{"formula": "melt-quenched amorphous InGaZnO4 (quench rate 3 K/ps)", "case": "O atom (bonded to 2 Ga and 1 Zn; 1.51 Å from the defect) at interstitial H (charge -1; as a hydroxyl; nearest metals Ga at 2.4 Å, Zn at 2.6 Å, Ga at 2.6 Å, In at 2.7 Å and In at 2.9 Å)", "xc": "r²SCAN", "remark": "such values missed their lab check; a learned potential made the glass; metals trap two of the electrons, and in HSE06 such forms are almost never as stable as charge +1; includes a lasting rearrangement of the glass", "oxygen-17 quadrupolar coupling C_Q [MHz]": 3.76, "EFG asymmetry parameter η": 0.39}
{"formula": "amorphous indium zinc oxide with an atomic In:Zn ratio of 1:2", "case": "O atom (bonded to 1 In and 3 Zn; 3.01 Å from the defect) at an O vacancy (charge 0; the missing O was bonded to 4 In; nearest metals In at 1.7 Å, In at 1.8 Å, In at 2.5 Å, Zn at 2.9 Å and In at 2.9 Å)", "xc": "HSE06 on r2SCAN geometries", "remark": "such values missed their lab check; a learned potential made the glass; includes a lasting rearrangement of the glass", "oxygen-17 quadrupolar coupling C_Q [MHz]": -2.86}
{"formula": "amorphous In-Ga-Zn-O (In:Ga:Zn = 4:1:1)", "case": "O atom (bonded to 2 In, 1 Ga and 1 Zn; 2.78 Å from the defect) at an O vacancy holding one H (charge -1; as H on metal; the missing O was bonded to 2 In and 2 Ga; nearest metals Ga at 1.8 Å, Ga at 2.2 Å, In at 2.3 Å, In at 2.3 Å and Ga at 3.4 Å)", "xc": "LAK on r2SCAN geometries", "remark": "such values missed their lab check; a learned potential made the glass; the structure isn't a minimum in HSE06; it may ionize in a larger cell; metals trap two of the electrons, and in HSE06 such forms are almost never as stable as charge +1", "oxygen-17 quadrupolar coupling C_Q [MHz]": -1.75}
{"formula": "amorphous In-Ga-Zn-O (In:Ga:Zn = 2:1:1)", "case": "O atom (bonded to 1 In, 1 Ga and 2 Zn; 3.13 Å from the defect) at an O vacancy holding one H (charge -1; as H on metal; the missing O was bonded to 2 In and 2 Zn; nearest metals Zn at 1.5 Å, In at 2.1 Å, In at 2.2 Å, Zn at 2.4 Å and In at 3.4 Å)", "xc": "HSE06 on r2SCAN geometries", "remark": "such values missed their lab check; a learned potential made the glass; it may ionize in a larger cell; metals trap two of the electrons, and in HSE06 such forms are almost never as stable as charge +1", "oxygen-17 quadrupolar coupling C_Q [MHz]": -2.03}
{"formula": "amorphous In-Ga-Zn-O (In:Ga:Zn = 1:3:6)", "case": "O atom (bonded to 1 Ga and 3 Zn; 3.48 Å from the defect) at interstitial H (charge +1; as a hydroxyl; nearest metals Ga at 2.4 Å, Zn at 2.4 Å, Ga at 2.6 Å, In at 2.9 Å and Ga at 3.1 Å)", "xc": "LAK on r2SCAN geometries", "remark": "such values missed their lab check; a learned potential made the glass", "oxygen-17 quadrupolar coupling C_Q [MHz]": -1.85}
{"formula": "amorphous In-Ga-Zn oxide (In:Ga:Zn = 1:1:2)", "case": "O atom (bonded to 2 In and 2 Zn; 2.79 Å from the defect) at interstitial H (charge -1; as a hydroxyl; nearest metals Zn at 2.4 Å, Zn at 2.5 Å, In at 2.7 Å, Zn at 2.8 Å and Zn at 3.3 Å)", "xc": "HSE06 on r2SCAN geometries", "remark": "such values missed their lab check; a learned potential made the glass; metals trap two of the electrons, and in HSE06 such forms are almost never as stable as charge +1; includes a lasting rearrangement of the glass", "oxygen-17 quadrupolar coupling C_Q [MHz]": 1.71}
{"formula": "amorphous In-Ga-Zn-O (In:Ga:Zn = 2:3:1)", "case": "O atom (bonded to 1 In and 2 Ga; 3.11 Å from the defect) at interstitial H (charge +1; as a hydroxyl; nearest metals Ga at 2.6 Å, In at 2.6 Å, Ga at 2.7 Å, In at 2.8 Å and In at 3.0 Å)", "xc": "HSE06 on r2SCAN geometries", "remark": "such values missed their lab check; a learned potential made the glass", "oxygen-17 quadrupolar coupling C_Q [MHz]": 5.29}
{"formula": "am-Ga2O3", "case": "O atom (bonded to 3 Ga; 2.37 Å from the defect) at an O vacancy holding two H (charge 0; as two H on metals; the missing O was bonded to 4 Ga; nearest metals Ga at 1.8 Å, Ga at 2.1 Å, Ga at 2.2 Å, Ga at 2.3 Å and Ga at 3.2 Å)", "xc": "LAK on r2SCAN geometries", "remark": "such values missed their lab check; a learned potential made the glass", "oxygen-17 quadrupolar coupling C_Q [MHz]": 4.25}
{"formula": "amorphous indium gallium oxide with an atomic In:Ga ratio of 1:5", "case": "O atom (bonded to 1 In and 2 Ga; 2.04 Å from the defect) at interstitial H (charge +1; as a hydroxyl; nearest metals In at 2.4 Å, Ga at 2.5 Å, In at 2.6 Å, Ga at 3.0 Å and Ga at 3.4 Å)", "xc": "LAK on r2SCAN geometries", "remark": "such values missed their lab check; a learned potential made the glass", "oxygen-17 quadrupolar coupling C_Q [MHz]": -4.05}
{"formula": "amorphous In-Ga-Zn oxide (In:Ga:Zn = 3:1:2)", "case": "O atom (bonded to 2 In and 2 Zn at 2.01 to 2.28 Å), defect-free, quenched sample 7", "xc": "HSE06 on r2SCAN geometries", "remark": "such values missed their lab check; a learned potential made the glass", "oxygen-17 quadrupolar coupling C_Q [MHz]": -1.54}
{"formula": "amorphous In-Ga-Zn oxide (In:Ga:Zn = 1:3:2)", "case": "O atom (bonded to 1 In, 1 Ga and 2 Zn; 3.36 Å from the defect) at an O vacancy holding one H (charge -1; as H on metal; the missing O was bonded to 1 In and 2 Ga; nearest metals Ga at 1.8 Å, Ga at 2.0 Å, Ga at 2.8 Å, In at 3.0 Å and Zn at 3.3 Å)", "xc": "LAK on r2SCAN geometries", "remark": "such values missed their lab check; a learned potential made the glass; metals trap two of the electrons, and in HSE06 such forms are almost never as stable as charge +1; includes a lasting rearrangement of the glass", "oxygen-17 quadrupolar coupling C_Q [MHz]": -2.15}
{"formula": "amorphous In-Ga-Zn-O (In:Ga:Zn = 4:2:3)", "case": "O atom (bonded to 1 In and 3 Zn; 3.94 Å from the defect) at interstitial H (charge +1; as a hydroxyl; nearest metals Zn at 2.3 Å, Zn at 2.4 Å, In at 2.7 Å, In at 2.8 Å and Ga at 2.9 Å)", "xc": "HSE06 on r2SCAN geometries", "remark": "such values missed their lab check; a learned potential made the glass; the structure isn't a minimum in HSE06; includes a lasting rearrangement of the glass", "oxygen-17 quadrupolar coupling C_Q [MHz]": -1.48}
{"formula": "amorphous In-Ga-Zn-O (In:Ga:Zn = 1:2:1)", "case": "O atom (bonded to 1 In and 2 Ga; 3.68 Å from the defect) at interstitial H (charge +1; as a hydroxyl; nearest metals Ga at 2.3 Å, Zn at 2.4 Å, Ga at 2.5 Å, Zn at 2.7 Å and Ga at 2.9 Å)", "xc": "LAK on r2SCAN geometries", "remark": "such values missed their lab check; a learned potential made the glass", "oxygen-17 quadrupolar coupling C_Q [MHz]": 5.41}
{"formula": "amorphous In-Ga-Zn-O (In:Ga:Zn = 3:2:1)", "case": "O atom (bonded to 2 In, 1 Ga and 1 Zn; to 2 In and 1 Ga without the defect; 3.04 Å from the defect) at an O vacancy holding two H (charge 0; as two H on metals; the missing O was bonded to 2 In, 1 Ga and 1 Zn; nearest metals Zn at 1.9 Å, Ga at 2.1 Å, In at 2.5 Å, In at 3.1 Å and In at 3.6 Å)", "xc": "LAK on r2SCAN geometries", "remark": "such values missed their lab check; a learned potential made the glass", "oxygen-17 quadrupolar coupling C_Q [MHz]": 3.47}
{"formula": "amorphous In-Ga-Zn oxide (In:Ga:Zn = 1:1:4)", "case": "O atom (bonded to 1 Ga and 3 Zn; 3.16 Å from the defect) at an O vacancy (charge +2; the missing O was bonded to 2 Ga and 1 Zn; nearest metals Zn at 2.6 Å, Ga at 3.0 Å, Zn at 3.1 Å, Ga at 3.1 Å and In at 3.1 Å)", "xc": "LAK on r2SCAN geometries", "remark": "such values missed their lab check; a learned potential made the glass; includes a lasting rearrangement of the glass", "oxygen-17 quadrupolar coupling C_Q [MHz]": -3.61}
{"formula": "am-In2O3", "case": "O atom (bonded to 4 In at 2.12 to 2.34 Å), sample 3, generated by quenching, no defect introduced", "xc": "HSE06 on r2SCAN geometries", "remark": "such values missed their lab check; a learned potential made the glass", "oxygen-17 quadrupolar coupling C_Q [MHz]": 2.38}